Computed values

| crystal | space group | theory | remark | result |
|---|---|---|---|---|
| tetragonal Ca2Au3Ga4Sb (calcium gold gallium antimonide) | P-4m2, #115 | DFT (r2SCAN) | - | antimony 5s occupation number per atom 1.6; barycentre of the filled part of the Sb 5s band referenced to the Fermi energy -9.74 eV; antimony 5p occupation number per atom 3.4; barycentre of the filled part of the Sb 5p band referenced to the Fermi energy -4.26 eV |
| triclinic Bi4Ru6O19 (bismuth ruthenium oxide) | P1, #1 | hybrid DFT (HSE06) | - | calculated direct gap E_g^dir 0.92 eV |
| orthorhombic CeAm2N3 (cerium americium nitride) | Immm, #71 | DFT (r2SCAN) | - | reflectivity for light of wavelength 450 nm 34 %; reflectivity for light of wavelength 550 nm 26 %; reflectivity for light of wavelength 633 nm 24 %; reflectivity for light of wavelength 650 nm 23 % |
| Bi3Se4 | R-3m | r²SCAN+rVV10 | - | Bi-6s N(E_F) per eV per Bi atom 0.011; Bi-6p N(E_F) per eV per Bi atom 0.57; Se-4p N(E_F) per eV per Se atom 0.15 |
| monoclinic C8H20N2NiO6 | P2_1/c, #14 | r²SCAN+rVV10 | - | formation energy -0.52 eV/atom |
| monoclinic (C3H5ON2)(NO3) | Cc, #9 | r²SCAN+rVV10 | - | C44 7.7 GPa; C55 6.8 GPa; C66 13.2 GPa; C15 0.0 GPa; C25 -0.2 GPa; C35 3.9 GPa |
| tetragonal Zr6Cs4BBr17 | P-42_1m, #113 | r²SCAN+rVV10 | - | cesium 5p occupation number per atom 6.0; centroid of the occupied Cs 5p PDOS (E_VBM = 0) -8.58 eV; zirconium 4d occupation number per atom 2.9; boron 2p occupation number per atom 2.6; centroid of the occupied B 2p PDOS (E_VBM = 0) -1.97 eV; bromine 4p occupation number per atom 5.4 |
| rhombohedral Ca-Mn-Ni compound Ca2Mn2Ni15 | R-3m, #166 | r²SCAN + SOC | - | magnetocrystalline anisotropy energy per unit volume 1.43 MJ/m³; MAE 0.13 meV per magnetic atom; μ₀H_K 4.5 T; hardness parameter κ 1.69; theoretical maximum energy product 125 kJ/m³; spin-only saturation magnetization μ₀M_s 0.79 T |
| tetragonal Pa-Co-Ni compound PaCo2Ni | P4/mmm, #123 | DFT (r2SCAN) | - | L* (CIELAB colour) 78; CIELAB a* 0.00; b* (CIELAB color) -3; C* 3 |
| tetragonal Ni-Pt compound NiPt2 | I4/mmm, #139 | DFT (r2SCAN) | - | imaginary part of the dielectric constant due to interband transitions at 0.5 eV 85; imaginary part of the dielectric constant due to interband transitions at 0.75 eV 56; imaginary part of the dielectric constant due to interband transitions at 1 eV 46; imaginary part of the dielectric constant due to interband transitions at 1.25 eV 32; imaginary part of the dielectric constant due to interband transitions at 1.5 eV 29; imaginary part of the dielectric constant due to interband transitions at 2 eV 23 |
| orthorhombic Mg2RhIrO8 (magnesium rhodium iridium oxide) | Cmmm, #65 | DFT (r2SCAN) | - | V/N 10.8 Å3/atom |
| orthorhombic V-Ir-Al compound VIr2Al8 | Immm, #71 | DFT (r2SCAN) | metallic, and in good metals electrons carry most of the heat | B/G 1.48; longitudinal speed of sound 6.62 km/s; transverse elastic wave velocity v_t 3.95 km/s; average speed of sound 4.37 km/s; θ_Debye 528 K; theoretical minimum κ_L 1.3 W/(m K) |